{"compound": "reaction NH3* + O* → NH2* + OH* on the Al/Ni-terminated NiAl(110) surface", "method": "RPBE//rev-vdW-DF2", "reaction barrier referenced to the separately adsorbed reactants [eV]": 0.91}
{"compound": "4H-carborundum", "space_group": "P63mc", "system": "substitutional As impurity at the Si site adjacent to a substitutional N impurity at the C site, 4H polytype, charge 0, on the Si site with 4 C at 1.88 to 1.89 Å and the C site with 4 Si at 1.88 to 1.90 Å, atom: Si with 1 N at 1.77 Å and 3 C at 1.86 to 1.90 Å, 1.8 Å from the defect", "method": "r²SCAN", "QTAIM atomic charge of Si in the ground state [e]": 2.81, "change in Si Bader charge relative to the perfect crystal [e]": 0.07}
{"compound": "AlN in the flat-layer P6_3/mmc-type hexagonal structure (planarity imposed), with Mg on 4.17% and Hf on 4.17% of cation sites", "system": "zero pressure, one Al44Mg2Hf2N48 SQS", "method": "HSE06 on r2SCAN+rVV10 geometries", "remark": "this method missed its lab check", "calculated bandgap (counting any defect levels) [eV]": 4.33}
{"compound": "substitutional S on the Ni sublattice at the Σ5 (210)/[001] STGB in fluorite NiSi2", "system": "1 solute atom per 1.30 nm²", "method": "GGA-PBEsol", "remark": "not checked against measurements", "solute binding energy at the most stable site relative to a substitutional site in bulk NiSi2, negative if bound [eV]": -2.38}
{"compound": "the gas-phase dissociative ionization e⁻ + HCN → CH + N⁺ + 2 e⁻", "system": "parent molecule: hydrogen cyanide", "method": "PBE0-D3(BJ)//ωB97X-D3(BJ)", "thermodynamic threshold energy at 0 K [eV]": 24.31}
{"compound": "AlMe2Cl adsorbed on fluorinated monoclinic ZrO2(001), with 7.5 bridging F per nm²", "system": "molecular adsorbate, areal density 0.93 nm⁻²", "method": "rev-vdW-DF2//r2SCAN+rVV10", "remark": "not checked against measurements", "adsorption energy relative to ½ [AlMe2Cl]2 [eV]": -1.09}
{"compound": "amorphous In-Ga-Zn oxide (In:Ga:Zn = 10:1:1)", "system": "9 non-hydroxyl O atoms (those within 4 Å of the defect) at interstitial H (charge +1; as a hydroxyl; nearest metals In at 2.5 Å, In at 2.6 Å, Zn at 2.8 Å, In at 3.1 Å and Ga at 3.3 Å)", "method": "r²SCAN", "remark": "not checked against measurements; a learned potential made the glass; without the cell's charged background, about 0.2 eV higher per unit of positive charge", "mean O 1s binding energy shift in the initial-state approximation, relative to the same atoms without the defect [eV]": 0.12}
{"compound": "layered hexagonal GaN alloyed with Sc (41.7% of the cation sublattice), flat layers imposed", "system": "zero pressure, one Ga28Sc20N48 SQS", "method": "r2SCAN+rVV10", "mean atomic charge of Ga from Bader analysis [e]": 1.67, "mean atomic charge of Sc from Bader analysis [e]": 1.90, "mean atomic charge of N from Bader analysis [e]": -1.76}
{"compound": "gas-phase dissociative electron attachment e⁻ + ZnCpMe → ZnMe⁻ + Cp", "method": "ωB97M-V//ωB97X-D3(BJ)", "remark": "not checked against measurements", "thermodynamic threshold energy at 0 K [eV]": 2.28}
{"compound": "wurtzite AlN containing 12.5 at.% boron relative to total cations", "system": "zero stress, single Al42B6N48 SQS, monodomain state", "method": "LDA", "remark": "not checked against measurements", "stress-form piezoelectric constant (e33) [C/m²]": 1.50, "stress-form piezoelectric constant (e31) [C/m²]": -0.60, "stress-form piezoelectric constant (e15) [C/m²]": -0.27, "e31,f [C/m²]": -1.05}
{"compound": "a 4-atom W cluster on α-cristobalite SiO2(101) with 4.9 Cl per nm²", "system": "unreacted with the surface", "method": "r2SCAN+rVV10", "remark": "this method missed its lab check; may include a change of the surface itself; rests on an intact structure that is metastable against reacting with the surface", "energy of the heaped or upright form less the flat-lying form [eV]": -1.18}
{"compound": "β-Si3N4(0001) surface with 6.0 NH2 and 6.0 NH groups per nm²", "system": "Hf atom (in H7HfIN3Si; bonded to 3 N, and to 4 N of the surface) of the adsorbed product of the step Hf-N-H* + SiH2I2 → Hf-N-SiH2I* + HI (earlier: HfCl4 binds at N-H and loses Cl as HCl, then NH3 replaces the grafted group's Cl with NH2, releasing HCl (three times)), θ = 0.67 nm⁻²", "method": "HSE06 ΔSCF on r2SCAN+rVV10 geometries", "remark": "its lab check passed, but had no case like this; its calibration, in a metal, may not carry over; the product may have lower forms; less sure for a transition metal in a compound", "Hf 4f7/2 core ionization energy (relative to the vacuum level of the surface with no adsorbate, calibrated using one experimental peak) [eV]": 19.31}
{"compound": "c-boron nitride", "system": "substitutional Sb impurity at the B site", "method": "HSE06", "zero-phonon line for hole capture in charge state +1 [eV]": 3.92, "Franck–Condon shift for hole capture at charge +1 [eV]": 0.99, "average phonon energy for hole capture in charge state +1 [meV]": 108, "Huang–Rhys factor (lower bound) for hole capture in the +1 charge state": 9.1, "classical NMP hole-capture barrier (initial charge state +1) [eV]": 2.19, "photoluminescence peak energy for radiative recombination of a valence-band hole with the defect in charge state +1 [eV]": 2.94}
{"compound": "reaction W((CH3)3CN)2(N(CH3)2)2* → W(CH3C(CH2)(CH3)N)((CH3)3CN)(N(CH3)2)2* + H* on W(110)", "method": "harmonic transition-state theory on rev-vdW-DF2", "remark": "this method missed its lab check on barriers", "200 °C forward rate constant, log10(k/s⁻¹)": 8.5, "300 °C forward rate constant, log10(k/s⁻¹)": 9.3, "400 °C forward rate constant, log10(k/s⁻¹)": 9.8, "log10 of the backward rate constant in site⁻¹ s⁻¹ at 300 °C and unit coverages": 2.5, "common logarithm of the reaction probability per molecule striking the surface from the gas at 300 °C": 0.0}
{"compound": "Br-loss channel forming NCl⁻ in DEA to gaseous NClBr", "method": "ωB97M-V//ωB97X-D3(BJ)", "remark": "not checked against measurements", "thermodynamic threshold energy at 0 K [eV]": 0.68}
{"compound": "L1₂-ordered AgPt3", "system": "Fuchs–Sondheimer p = 0, no grain-boundary scattering, averaged over orientations", "method": "r2SCAN + a Boltzmann size-effect model", "remark": "not checked against measurements; its bulk resistivity comes from a calculation that missed its lab check", "ρ(295 K) of a square wire, w = h = 5 nm [uOhm cm]": 24.6, "ρ(295 K) of a square wire, w = h = 10 nm [uOhm cm]": 17.0, "ρ(295 K) of a square wire, w = h = 20 nm [uOhm cm]": 13.0, "ρ(295 K) of a square wire, w = h = 50 nm [uOhm cm]": 10.6}
{"compound": "amorphous mixed oxide of indium, gallium and zinc in the atomic proportions 2:1:2", "system": "In atom (bonded to 6 O; to 5 O without the defect; 2.75 Å from the defect) at interstitial H (charge -1; as a hydroxyl; nearest metals Zn at 2.3 Å, Zn at 2.4 Å, In at 2.5 Å, In at 2.7 Å and In at 3.3 Å)", "method": "HSE06 on r2SCAN geometries", "remark": "such values missed their lab check, which had only other elements; a learned potential made the glass; metals trap two of the electrons, and in HSE06 such forms are almost never as stable as charge +1; includes a lasting rearrangement of the glass", "¹¹⁵In C_Q [MHz]": 191}
{"compound": "aqueous cleavage of the Si-O bond of Si(OSi(OH)3)F2-OSi(OH)3 (a cluster model of SiO2) by HF", "system": "associative pathway, 3 additional explicit waters, etchant concentration 1 mol/L", "method": "ωB97M-V/C-PCM//B3LYP-D4", "remark": "this method missed its lab check", "activation free energy at 25 °C (largest rise from the reactants or any earlier minimum) [kJ/mol]": 41.6, "log10 of the Eyring rate constant per bond (s⁻¹) at 25 °C and 1 M etchant": 5.5}
{"compound": "gas-phase oxidative addition Ir(MeCp) + Si2H6 → Ir(MeCp)(SiH3)2", "method": "ωB97X-D3(BJ)", "q(Ir) (Hirshfeld, reactant 1) [e]": 0.03, "Si–Si distance of the second reactant's reacting bond [Å]": 2.33, "second-reactant Si–Si Mayer bond order for the bond that reacts": 0.95, "Hirshfeld stockholder charge on the Si atom where the second reactant reacts [e]": 0.2}
{"compound": "InGaZnO4 (amorphous, quench rate = 3 K/ps)", "system": "Ga atom (bonded to 4 O; 3.34 Å from the defect) at an O vacancy (charge +2; the missing O was bonded to 2 In, 1 Ga and 1 Zn; nearest metals In at 2.0 Å, Zn at 2.1 Å, Ga at 2.3 Å, In at 2.8 Å and In at 2.8 Å)", "method": "r²SCAN", "remark": "not checked against measurements; a learned potential made the glass; includes a lasting rearrangement of the glass; without the cell's charged background, about 0.2 eV higher per unit of positive charge; with the core hole its sign may differ", "initial-state chemical shift of the Ga 1s binding energy from its mean in the defect-free film [eV]": -0.06, "initial-state Ga 1s core-level binding energy shift relative to the same atom in the defect-free structure [eV]": 0.03}
{"compound": "reaction Ru(CH3)Cp(CO)2* → Ru(CH3)Cp(CO)* + CO* on Ru(0001)", "method": "rev-vdW-DF2", "remark": "this method puts whole depositions too far uphill", "ΔE_rxn (species adsorbed separately) [eV]": -0.52}
{"compound": "CH3 adsorbate layer on the mixed Si–Ti termination of C54 TiSi2(131) (axis convention a < b < c)", "system": "cell cross-section 1.11 nm^2", "method": "rev-vdW-DF2", "remark": "the surface itself rearranges", "eΦ at an adsorbate coverage of 10.0 per nm² [eV]": 3.95, "average net Bader charge on each adsorbate at 10.0 nm^-2 [e]": -0.63, "eΦ at an adsorbate coverage of 10.9 per nm² [eV]": 3.79, "average net Bader charge on each adsorbate at 10.9 nm^-2 [e]": -0.64}
{"compound": "gaseous Zr(SH)3⁻", "system": "singlet, rearranged, anion of: tris(sulfanyl)zirconium", "method": "ωB97X-D3(BJ)", "shortest zirconium–sulfur distance [Å]": 2.233}
{"compound": "amorphous In-Ga-Zn oxide (In:Ga:Zn = 2:1:1)", "system": "O atom (neighbours Ga at 1.84 Å (which has 4 O), Zn at 2.19 Å (4 O), In at 2.26 Å (5 O), In at 2.35 Å (5 O); 2.91 Å from the defect) at an O vacancy (charge 0; the missing O was bonded to 2 In, 1 Ga and 1 Zn; nearest metals Ga at 1.7 Å, In at 2.0 Å, In at 2.2 Å, Zn at 2.2 Å and Zn at 3.1 Å)", "method": "r2SCAN with a full core hole", "remark": "such values missed their lab check; a learned potential made the glass; it may ionize in a larger cell", "oxygen K-edge absorption threshold shift ΔE relative to the same atom in the absence of the defect [eV]": -0.20, "change in oxygen K-edge X-ray absorption centroid energy from that of the same atom without the defect [eV]": 0.14}
{"compound": "columbium", "space_group": "Im-3m", "system": "Cu diffusion via vacancies, substitutional on the Nb site, paired with V_Nb", "method": "optB86b-vdW on r2SCAN geometries", "remark": "not checked against measurements", "activation energy for migration in three dimensions [eV]": 1.01, "E_saddle,max (solute hops) − E_min (solute–vacancy pair) [eV]": 1.01, "solute–vacancy binding energy (positive = attractive) [eV]": 0.30}
{"compound": "ring-C6 adsorbed on Si-terminated PtSi(011) (axes b < a < c)", "system": "ring-C6: a ring of bare carbon atoms", "method": "rev-vdW-DF2", "d_min(C–Si), adsorbate C to surface Si [Å]": 1.93, "d_min(C–Pt), adsorbate C to surface Pt [Å]": 2.20, "longest C-C bond length in the adsorbate [Å]": 1.49}
{"compound": "elementary step RhH(PF3)3* → Rh(PF3)3* + H* at the Al/Rh-terminated (110) surface of RhAl", "method": "harmonic transition-state theory on rev-vdW-DF2", "remark": "this method missed its lab check on barriers", "200 °C forward rate constant, log10(k/s⁻¹)": 12.2, "300 °C forward rate constant, log10(k/s⁻¹)": 12.4, "400 °C forward rate constant, log10(k/s⁻¹)": 12.6, "log10 of the backward rate constant in site⁻¹ s⁻¹ at 300 °C and unit coverages": 10.6}
{"compound": "diamond cubic elemental silicon", "system": "substitutional Au impurity adjacent to a substitutional In impurity, total spin moment of 1 μB in the +1 charge state and 2 μB in the 0 charge state", "method": "HSE06", "remark": "the spin is unsure; such values missed their lab check", "0 K emission peak width (FWHM) for capture of a CBM electron by the +1 charge state [eV]": 0.08, "free-to-bound emission linewidth at 0 K (hole capture in charge state 0) [eV]": 0.05}
{"compound": "Al0.67Sc0.33N in the NaCl (B1) structure containing 4.17% calcium and 4.17% silicon on the metal sites", "system": "zero pressure, one Al28Sc16Si2Ca2N48 SQS", "method": "HSE06 on r2SCAN+rVV10 geometries", "remark": "the same calculation in r2SCAN+rVV10 missed its lab check", "energy above the wurtzite phase [meV per formula unit]": 149.0}
{"compound": "gas-phase reaction MoOCl3 → MoCl3 + O", "method": "a collision-limit estimate on ωB97M-V//PBE0-D3(BJ)", "remark": "not checked against measurements", "upper-limit estimate of log10(k∞ / s⁻¹) at T = 200 °C": -45.6, "upper-limit estimate of log10(k∞ / s⁻¹) at T = 300 °C": -34.7, "upper-limit estimate of log10(k∞ / s⁻¹) at T = 400 °C": -27.1}
{"compound": "the asymmetric 48.6° grain boundary (2 -5 0)/(-14 -1 8) (Σ87) in fcc Rh", "method": "r²SCAN", "radius of the largest empty sphere, measured to the nearest nucleus [Å]": 2.15}
{"compound": "germanium-I", "system": "substitutional Mn impurity, total spin moment of 4 μB in the -1 charge state and 5 μB in the -2 charge state", "method": "r2SCAN + one-dimensional multiphonon theory with HSE06 coupling", "remark": "the carrier changes its orbital on the way; other routes probably dominate; such values missed their lab check badly, and real capture can be far faster", "direct multiphonon-emission cross section for conduction-band electron capture at 300 K, q = -1 [cm²]": 1.2e-18}